| Formula | Method | Remark | Result |
|---|---|---|---|
| a-AsSbSe (atomic ratio As:Sb:Se = 23:39:38) | r2SCAN with HSE06's shift | a learned potential made the glass; this method failed a lab check: Tauc gap, between like materials | calculated Tauc optical gap 0.813 eV |
| amorphous Ge40Se46S14 | r2SCAN with HSE06's shift | a learned potential made the glass; this method failed a lab check: Tauc gap, between like materials | calculated Tauc optical gap 1.36 eV |
| a-La19Ta9.7Al5.4Hf1.8O64.2 | r2SCAN+rVV10 | a learned potential made the glass | ρ 6.556 g/cm³; E-modulus 87.4 GPa; average cation coordination number 6.22; mean nearest-neighbour bond distance 2.273 angstrom; formation energy per atom -3.51 eV atom⁻¹ |
| amorphous Ge64Zr21Ta9Bi6 oxide | DFT-r2SCAN | a learned potential made the glass | ε(0) 10.2 |
| a-InSnZrOx (In:Sn:Zr = 39:35:26) | r2SCAN with HSE06's shift | a learned potential made the glass | refractive index n at λ = 633 nm 2.101 |
| a-GaAsSe (atomic ratio Ga:As:Se = 27:7:66) | r2SCAN+rVV10 | a learned potential made the glass | ρ 4.537 g/cm³; E-modulus 24.3 GPa; average coordination number 2.87; mean nearest-neighbour bond distance 2.427 angstrom; formation energy per atom -0.381 eV atom⁻¹ |
| a-GeAsSe (atomic ratio Ge:As:Se = 39:31:30) | r2SCAN with HSE06's shift | a learned potential made the glass; this method failed a lab check: Tauc gap, between like materials | calculated Tauc optical gap 0.689 eV |
| a-GeSbSe (atomic ratio Ge:Sb:Se = 25:35:40) | r2SCAN with HSE06's shift | a learned potential made the glass; this method failed a lab check: Tauc gap, between like materials | calculated Tauc optical gap 0.674 eV |
| amorphous Ge40Se52S8 | r2SCAN with HSE06's shift | a learned potential made the glass; this method failed a lab check: Tauc gap, between like materials | calculated Tauc optical gap 1.36 eV |
| a-Bi20.8La19.2O60 | r2SCAN with HSE06's shift | a learned potential made the glass | calculated Tauc optical gap 3.23 eV; refractive index n at λ = 633 nm 2.227 |
| a-In21.8Hf8.9Si6.3O63 | r2SCAN with HSE06's shift | a learned potential made the glass | refractive index n at λ = 633 nm 1.981 |
| a-GeSbS (atomic ratio Ge:Sb:S = 8:55:37) | r2SCAN+rVV10 | a learned potential made the glass | ρ 4.837 g/cm³; E-modulus 26.4 GPa; average coordination number 2.79; mean nearest-neighbour bond distance 2.634 angstrom; formation energy per atom -0.0634 eV atom⁻¹ |